DFT results

DFT (r2SCAN) predicts that a (100) slab of Sc2Pt5Zn (#55) (film 13.9 angstroms in thickness) has an avg. NN distance r_NN of 2.665 angstrom, a geometric slab thickness excluding atomic radii of 13.27 angstrom and a min. internuclear distance of 2.529 angstrom. DFT (r2SCAN) predicts that a (100) slab of TiNb2B2 (#127) (film 12.2 angstroms in thickness) has an avg. NN distance r_NN of 2.153 angstrom, a geometric slab thickness excluding atomic radii of 11.15 angstrom and a min. internuclear distance of 1.753 angstrom. DFT-PBEsol gives a (100)-oriented slab of CoGe2 (t ≈ 7 Å, outermost Co atoms replaced with Pt) an avg. NN distance r_NN of 2.425 angstrom, a separation of the outermost nuclei along the surface normal of 6.070 angstrom and a separation between a replacement atom and the closest atom in the rest of the thin film of 2.464 angstrom. DFT-PBEsol gives a (110)-oriented slab of Pd2AgGa (t ≈ 8 Å, outermost Ag atoms replaced with Li) an avg. NN distance r_NN of 2.576 angstrom, a separation of the outermost nuclei along the surface normal of 6.555 angstrom and a separation between a replacement atom and the closest atom in the rest of the thin film of 2.798 angstrom. DFT (r2SCAN) predicts that the (110) surface of CsVSe3 (C2221) (19.4 Å film) has an avg. NN distance r_NN of 2.601 angstrom, a geometric slab thickness excluding atomic radii of 17.29 angstrom and a min. internuclear distance of 2.292 angstrom. hybrid DFT (HSE06) gives a (10-11) slab of Na2ThAs2 (#164) (film 13.7 angstroms in thickness) an avg. NN distance r_NN of 2.845 angstrom, a geometric slab thickness excluding atomic radii of 13.00 angstrom and a min. internuclear distance of 2.667 angstrom. DFT (r2SCAN) gives a (11-20) slab of TaMoN2 (#187) (film 4.3 angstroms in thickness) an avg. NN distance r_NN of 2.086 angstrom, a geometric slab thickness excluding atomic radii of 2.817 angstrom and a min. internuclear distance of 2.043 angstrom. DFT (r2SCAN) gives a (110) slab of TaRuFeAl (#216) (film 4.2 angstroms in thickness) an avg. NN distance r_NN of 2.503 angstrom, a geometric slab thickness excluding atomic radii of 2.338 angstrom and a min. internuclear distance of 2.470 angstrom. DFT (r2SCAN) predicts that a (100) slab of Sr2Sc2Bi2S (#139) (film 12.2 angstroms in thickness) has an avg. NN distance r_NN of 2.793 angstrom, a geometric slab thickness excluding atomic radii of 10.25 angstrom and a min. internuclear distance of 2.429 angstrom. DFT (r2SCAN) predicts that a (11-20) slab of KAuCl2 (#194) (film 9.9 angstroms in thickness) has an avg. NN distance r_NN of 2.471 angstrom, a geometric slab thickness excluding atomic radii of 7.429 angstrom and a min. internuclear distance of 2.270 angstrom. DFT (r2SCAN) predicts that a (11-20) slab of Ti4Ru (#166) (film 8.8 angstroms in thickness) has an avg. NN distance r_NN of 2.541 angstrom, a geometric slab thickness excluding atomic radii of 6.868 angstrom and a min. internuclear distance of 2.520 angstrom. DFT (r2SCAN) gives a (110) slab of Nb2VAu (#123) (film 11.4 angstroms in thickness) an avg. NN distance r_NN of 2.658 angstrom, a geometric slab thickness excluding atomic radii of 9.134 angstrom and a min. internuclear distance of 2.535 angstrom. DFT (r2SCAN) gives a (100) slab of Ta2NiSi2 (#12) (film 8.3 angstroms in thickness) an avg. NN distance r_NN of 2.395 angstrom, a geometric slab thickness excluding atomic radii of 7.588 angstrom and a min. internuclear distance of 2.232 angstrom. DFT (r2SCAN) predicts that a (110) slab of TiNb (#139) (film 11.4 angstroms in thickness) has an avg. NN distance r_NN of 2.755 angstrom, a geometric slab thickness excluding atomic radii of 9.590 angstrom and a min. internuclear distance of 2.697 angstrom. DFT-PBEsol gives a (010) slab of Gd2Si2O7 (#14) (film 11.0 angstroms in thickness) an avg. NN distance r_NN of 1.740 angstrom, a geometric slab thickness excluding atomic radii of 9.855 angstrom and a min. internuclear distance of 1.615 angstrom. DFT (r2SCAN) gives the (100) surface of BaNiO2 (Cmcm) (5.6 Å film) an avg. NN distance r_NN of 1.999 angstrom, a geometric slab thickness excluding atomic radii of 4.220 angstrom and a min. internuclear distance of 1.788 angstrom. hybrid DFT (HSE06) predicts that a (11-20) slab of RbScTe2 (#194) (film 10.6 angstroms in thickness) has an avg. NN distance r_NN of 3.024 angstrom, a geometric slab thickness excluding atomic radii of 9.737 angstrom and a min. internuclear distance of 2.771 angstrom. DFT-PBEsol predicts that a (110) slab of Zr2Pd2AlSb (#122) (film 8.8 angstroms in thickness) has an avg. NN distance r_NN of 2.603 angstrom, a geometric slab thickness excluding atomic radii of 6.936 angstrom and a min. internuclear distance of 2.535 angstrom. DFT (r2SCAN) predicts that a (010) slab of Ru3Ga2Al (#65) (film 12.7 angstroms in thickness) has an avg. NN distance r_NN of 2.569 angstrom, a geometric slab thickness excluding atomic radii of 10.62 angstrom and a min. internuclear distance of 2.551 angstrom. DFT-PBEsol gives a (001) film of LaPtGa2 (about 9 Å thick (on the ordered crystal's own axes), with Al for the outermost Ga) an avg. NN distance r_NN of 2.646 angstrom, a separation of the outermost nuclei along the surface normal of 6.696 angstrom and a separation between a replacement atom and the closest atom in the rest of the thin film of 2.421 angstrom. DFT-PBEsol gives a (111)-oriented slab of Pt (t ≈ 9 Å, outermost Pt atoms replaced with Co) an avg. NN distance r_NN of 2.540 angstrom, a separation of the outermost nuclei along the surface normal of 6.320 angstrom and a separation between a replacement atom and the closest atom in the rest of the thin film of 2.540 angstrom. DFT (r2SCAN) predicts that a (110) slab of TiPt (#123) (film 13.8 angstroms in thickness) has an avg. NN distance r_NN of 2.745 angstrom, a geometric slab thickness excluding atomic radii of 12.21 angstrom and a min. internuclear distance of 2.688 angstrom. DFT (r2SCAN) gives the (100) surface of SrMgSi (Pnma) (11.6 Å film) an avg. NN distance r_NN of 2.857 angstrom, a geometric slab thickness excluding atomic radii of 10.70 angstrom and a min. internuclear distance of 2.572 angstrom. DFT (r2SCAN) predicts that a (001) slab of Pd4Ag5 (#139) (film 4.0 angstroms in thickness) has an avg. NN distance r_NN of 2.747 angstrom, a geometric slab thickness excluding atomic radii of 2.209 angstrom and a min. internuclear distance of 2.714 angstrom. DFT (r2SCAN) predicts that a (101) slab of HfCuGeSi (#129) (film 10.3 angstroms in thickness) has an avg. NN distance r_NN of 2.494 angstrom, a geometric slab thickness excluding atomic radii of 9.506 angstrom and a min. internuclear distance of 2.236 angstrom. DFT (r2SCAN) gives a (11-20) slab of AuCu5Sn6 (#162) (film 7.2 angstroms in thickness) an avg. NN distance r_NN of 2.563 angstrom, a geometric slab thickness excluding atomic radii of 5.648 angstrom and a min. internuclear distance of 2.507 angstrom. DFT (r2SCAN) gives a (110) slab of NbPt3Al2 (#123) (film 8.0 angstroms in thickness) an avg. NN distance r_NN of 2.583 angstrom, a geometric slab thickness excluding atomic radii of 6.464 angstrom and a min. internuclear distance of 2.454 angstrom. hybrid DFT (HSE06) predicts that a (010) slab of SrCO3 (#11) (film 5.1 angstroms in thickness) has an avg. NN distance r_NN of 1.507 angstrom, a geometric slab thickness excluding atomic radii of 4.530 angstrom and a min. internuclear distance of 1.254 angstrom. DFT (r2SCAN) predicts that a (100) slab of Ti2WGe2 (#127) (film 13.2 angstroms in thickness) has an avg. NN distance r_NN of 2.560 angstrom, a geometric slab thickness excluding atomic radii of 12.24 angstrom and a min. internuclear distance of 2.485 angstrom. hybrid DFT (HSE06) predicts that a (10-10) slab of Zn6S5Se (#157) (film 5.7 angstroms in thickness) has an avg. NN distance r_NN of 2.291 angstrom, a geometric slab thickness excluding atomic radii of 4.076 angstrom and a min. internuclear distance of 2.249 angstrom. DFT (r2SCAN) predicts that a (110) slab of TaNbMoMn (#99) (film 13.2 angstroms in thickness) (remark: doubtful: the cells may be in different spin or electronic states, so their differences needn't come from the stated change) has an avg. NN distance r_NN of 2.623 angstrom, a geometric slab thickness excluding atomic radii of 11.18 angstrom and a min. internuclear distance of 2.473 angstrom. DFT (r2SCAN) gives a (110) slab of Ta5Ru (#12) (film 9.2 angstroms in thickness) an avg. NN distance r_NN of 2.655 angstrom, a geometric slab thickness excluding atomic radii of 7.924 angstrom and a min. internuclear distance of 2.545 angstrom.